Simulation summary

## bare anatase TiO2(101), etch step HCl(g) → Cl (on 1 Ti) + H (on 1 O) (HCl splitting its H-Cl bond, starting over Ti and O), 1.16 nm² cell
RPBE//r²SCAN+rVV10 results
remark: not checked against measurements
forward activation barrier starting from the adsorbed reactant: 0.07 eV
energy of the transition state relative to the isolated reactants: 0.05 eV
backward reaction barrier: 0.46 eV

## amorphous In-Ga-Zn-O (In:Ga:Zn = 4:2:3), O atom (bonded to 4 In; 3.17 Å from the defect) at an O vacancy holding two H (charge +2; as one H on metal and a hydroxyl; the missing O was bonded to 3 In; nearest metals In at 2.0 Å, In at 2.2 Å, In at 2.2 Å, Ga at 3.0 Å and Zn at 3.1 Å)
LAK on r²SCAN geometries results
remark: such values missed their lab check; a learned potential made the glass
oxygen-17 quadrupolar coupling C_Q: 2.56 MHz

## AlOF in amorphous form, reaction Al(hfac)* + 2 F* → Al vacancy + AlF2(hfac)(g) at a top Al atom (originally bonded to 4 F and 2 O), after surface restructuring, in a cell of 1.39 nm²
RPBE//r²SCAN+rVV10 results
remark: not checked against measurements; a state may be metastable; one site of one small amorphous model
desorption energy of the etching product: 1.60 eV

## Al at the Σ5 (210)[001] symmetric tilt grain boundary in bcc Mo, 1.13 solute atoms per nm²
r2SCAN results
remark: this method missed its lab check
minimum segregation energy over all sites, relative to the most stable bulk Mo site (negative if bound): -0.27 eV

## aqueous [Ni(C2H8N2)(OH)(H2O)3]⁺, octahedral, triplet, ligand bound by 2 amine N; ligand, in any protonation state: ethylenediamine
ωB97M-V/SMD//B3LYP-D4 with no outer waters results
Ni IAO atomic charge: 1.33 e
intrinsic atomic orbital charge on the ethylenediamine ligand: 0.28 e
mean IAO partial charge on the H₂O ligands: 0.05 e
q_IAO(OH ligand): -0.75 e
IAO charge on the most positive H: 0.430 e
integrated spin density on Ni: 1.73

## SiH2SiH2(ads) on TaSi2(10-12) with Si termination
rev-vdW-DF2 results
remark: an adsorbate has partly split
minimum Si(ads)-Si(surf) bond distance: 2.35 angstrom
smallest bond length between Si of the adsorbate and Ta of the surface: 2.61 angstrom
smallest bond length between H of the adsorbate and Ta of the surface: 1.91 angstrom
longest Si-H bond length in the adsorbate: 1.75 angstrom
Si-Si bond length of the adsorbed species: 2.85 angstrom

## gas-phase reaction TiH(OMe)3 → Ti(OMe)2 + MeOH
transition-state theory on CCSD(T)//PBE0-D3(BJ) results
remark: not checked against measurements; the saddle lies below the separated products; the products need a change of spin
common logarithm of the unimolecular rate coefficient in the high-pressure limit (s⁻¹), 200 °C: -12.4
common logarithm of the unimolecular rate coefficient in the high-pressure limit (s⁻¹), 300 °C: -7.1
common logarithm of the unimolecular rate coefficient in the high-pressure limit (s⁻¹), 400 °C: -3.9

## Si0.5Ge0.5(100)-(2×1), with one H on each dimer atom, etch step (*Si)2Si(OH)2 + H2O(g) → (*Si)Si(OH)3 + *SiH (H2O breaking the Si-Si back bond; once the site has reacted with 1 H2O), at the Si that starts bonded to O at 1.64, O at 1.65, Si at 2.36 and Si at 2.36 Å, whose 2.36 Å bond breaks, 1.22 nm² cell
transition-state theory on HSE06-D3(BJ)//r²SCAN+rVV10 with a ωB97M-V cluster correction results
remark: r2SCAN+rVV10 missed its lab check on barriers; one random arrangement of the alloy
log10 of the reaction rate per free site in s⁻¹ from the gas phase at 1 Torr and 25 °C: -13.2
log10 of the reaction rate per free site in s⁻¹ from the gas phase at 1 Torr and 250 °C: -6.9
log10 of the reaction rate per free site in s⁻¹ from the gas phase at 1 Torr and 600 °C: -3.5
log₁₀[k(25 °C)/s⁻¹] for reaction from the adsorbed complex: -10.2
log₁₀[k(250 °C)/s⁻¹] for reaction from the adsorbed complex: -0.9
log₁₀[k(600 °C)/s⁻¹] for reaction from the adsorbed complex: 4.0

## hydroxylated α-Al2O3(0001), with 15.3 bridging OH per nm², Cl atom (in C3H7Cl2Si; bonded to Si; accepting an H bond from O; one of 2 alike) of the adsorbed product of the step O-H* + Si(nPr)Cl3 → O-Si(nPr)Cl2* + HCl, coverage 0.73 per nm²
r²SCAN on r²SCAN+rVV10 geometries results
remark: the product may have lower forms
net Bader charge of the chlorine atom in the ground state: -0.77 e
Bader atomic charge q(Cl) in the core-hole final state, hole charge counted: 0.01 e
adsorbate Bader electron gain in the core-hole state (overstates charge transfer): 0.13

## bare (0001) face of ruthenium, reaction Ru(EtCp)(dmpd) → C14H19Ru* + H* (by C-H scission; Ru(EtCp)(dmpd) = (2,4-dimethylpentadienyl)(ethylcyclopentadienyl)ruthenium) at a full inhibitor layer of bis(dimethylamino)dimethylsilane (bound by SiMe2(NMe2)2 → SiC6H17N2* + ½ H2; 1.9 per nm²), 1.57 nm² supercell
r²SCAN+rVV10 results
remark: an unconfirmed saddle; the inhibitors move aside, over an unknown barrier
TS bond length of the reacting C–H pair: 1.54 angstrom
TS bond length of the reacting H–Ru pair: 1.67 angstrom
TS bond length of the reacting C–Ru pair: 2.36 angstrom

## diffusion of the Ni self-interstitial along the Σ5 (310)[001] symmetric tilt grain boundary in fluorite NiSi2
PBEsol results
remark: not checked against measurements; the defect's lowest form includes an antisite, and might come apart
barrier height for diffusive migration along [1-30]: 1.49 eV

## hafnium substituting for molybdenum next to one hydrogen adatom in free-standing monolayer 2H-MoS2
rev-vdW-DF2 results
remark: the same atoms are lower as another defect; not checked against measurements
complex binding energy (neutral defects, positive if bound): 1.40 eV

## Si(100)-(2×1), with one H on each dimer atom, etch step (*Si)2(*SiH)SiF + HF(g) + H2O(g) → (*Si)(*SiH)SiF2 + *SiH + H2O(g) (HF breaking the Si-Si back bond, with H2O as the proton's relay; biaxially strained by -2%), 1.14 nm² cell
HSE06-D3(BJ)//r²SCAN+rVV10 results
remark: its k-points omit Γ, so the gap may be too wide; the saddle covers only a later part of the step
calculated gap between the highest occupied and lowest unoccupied levels of the thin slab at the TS, including surface states: 1.84 eV

## ordered Ga0.125Al0.875N in #8, Cr_{Al}, alloy with ordered site occupancy, 4b crystallographic site with 4 adjacent nitrogen atoms, 1.89 Å away on average
HSE06 results
nearest-neighbour Cr–N distance, charge state -1: 2.03 angstrom
displacement of Cr from the lattice site in charge state -1: 0.05 angstrom
nearest-neighbour Cr–N distance, charge state -2: 2.11 angstrom
displacement of Cr from the lattice site in charge state -2: 0.12 angstrom

## gas-phase ion-pair formation e⁻ + Ti(NMe2)(OH) → Ti(OH)⁺ + NMe2⁻ + e⁻
CCSD(T)//ωB97X-D3(BJ) results
remark: not checked against measurements
thermochemical onset at 0 K: 9.86 eV

## the gas-phase dissociation GaFCl → GaF + Cl
ωB97M-V//ωB97X-D3(BJ) results
remark: not checked against measurements
BDE at 0 K: 1.79 eV

## HCl* → Cl* + H* on Si-terminated tetragonal MoSi2(112)
harmonic transition-state theory on rev-vdW-DF2 results
remark: this method missed its lab check on barriers
base-10 logarithm of the forward reaction rate constant in s⁻¹ at 200 °C: 10.2
base-10 logarithm of the forward reaction rate constant in s⁻¹ at 300 °C: 10.5
base-10 logarithm of the forward reaction rate constant in s⁻¹ at 400 °C: 10.7
log₁₀(k_−1/s⁻¹), reverse step, per site with θ = 1 for each reacting adsorbate, T = 300 °C: -3.6
log10 of the reactive sticking probability at 300 °C: -1.4

## monoclinic (P21/c) HfO2 with Y on 6.25% of the cation sites and Nb on 6.25% of the cation sites, clamped to the polar phase's (001) plane at -2% biaxial strain, in its own lowest orientation, one quasi-random Hf28Y2Nb2O64 cell
r²SCAN+rVV10 results
remark: not checked against measurements
pseudocubic lattice parameter, shortest axis: 4.930 angstrom
b_pc (a_pc ≤ b_pc ≤ c_pc): 5.135 angstrom
longest pseudocubic lattice constant: 5.340 angstrom

## bare m-ZrO2(-111) surface, Cl atom (bonded to 2 Zr of the surface) of reacted AlCl3 (split into AlCl2 (on O and Zr) and Cl (on Zr)), coverage = 0.75/nm2
PBEsol ΔSCF on r²SCAN+rVV10 geometries results
remark: not checked against measurements; other products may be lower
ΔE_B(Cl 2p3/2) relative to Al-bonded Cl in AlCl3 gas: -3.11 eV

## HCOOH* → HCO* + OH* on CO-precovered Rh(111) (6.0 CO/nm²), surface cell area 1.01 nm²
rev-vdW-DF2 results
remark: the barrier may be too high, as the path starts above the reactants' lowest state
C–O distance in the transition state, breaking bond: 2.03 angstrom
modulus of the imaginary harmonic frequency of the transition structure on a rigid slab: 255 cm⁻¹
transition-state net Bader charge of the adsorbate: -0.45 e
ΔZPE‡ (forward): -0.10 eV

## [Al(H2O)6]³⁺ + C2H4NO2⁻ ⇌ [Al(C2H5NO2)(OH)(H2O)4]²⁺ + H2O in water, ligand, in any protonation state: glycinate
LC-ωPBE-D3(BJ)/SMD//B3LYP-D4 with no outer waters results
remark: the same calculation in ωB97M-V/SMD missed its lab check; the method's mean absolute error on like measurements is 8.8 log units
log10 of the stability constant at 25 °C: 19.7

## Janus MoSSe (Se-Mo-S from bottom to top) on monolayer MoSe2 with AbA CaC stacking, registry given bottom first, anions in caps, strained to a shared lattice constant a
rev-vdW-DF2 with spin-orbit coupling results
remark: not checked against measurements
calculated E_gap: 1.19 eV

## interstitial H near the interface of nitrided SiO2 on 4H-SiC(11-20), 5.3 Å into the 4H-SiC from interface 2, bonded to 1 C + 1 Si at charge +1, bonded to 4 Si at charge -1
TASK results
remark: one site in one model; its depth differs with its charge; the same calculation in HSE06 missed its lab check
(+1/-1) charge transition level above the VBM of 4H-SiC: 1.49 eV

## molybdenum monophosphide (MoP) in #187, freestanding 0.8-nm-thick (0001)-oriented thin film, 5-atomic-layer slab, Mo termination on both surfaces, ordered O overlayer adsorbed on the upper one at a coverage of 5.5 atoms/nm², 300 K, current ∥ [1-100]
PBEsol on rescaled r²SCAN geometries results
remark: not checked against measurements
ballistic-limit G/W (chemical potential shift Δμ = -0.2 eV): 7.87 G₀/nm
ballistic-limit G/W (chemical potential shift Δμ = -0.1 eV): 7.74 G₀/nm
ballistic-limit G/W (chemical potential shift Δμ = +0.1 eV): 5.55 G₀/nm
ballistic-limit G/W (chemical potential shift Δμ = +0.2 eV): 5.48 G₀/nm